Simulation summary

terbium rhodium silicide (Tb2RhSi3) (P6_3/mmc) was studied in r²SCAN, where its interband part of Im ε(ω) at a photon energy of 3 eV equals 13 and its interband part of Im ε(ω) at a photon energy of 5 eV equals 9.5.
the Hf-Ta-Sn compound HfTa6Sn6 (P6/mmm) was studied in r²SCAN, where its interband part of Im ε(ω) at a photon energy of 0.5 eV equals 40, its interband part of Im ε(ω) at a photon energy of 0.75 eV equals 45, its interband part of Im ε(ω) at a photon energy of 1 eV equals 38, its interband part of Im ε(ω) at a photon energy of 1.25 eV equals 28, its interband part of Im ε(ω) at a photon energy of 1.5 eV equals 30 and its interband part of Im ε(ω) at a photon energy of 2 eV equals 20.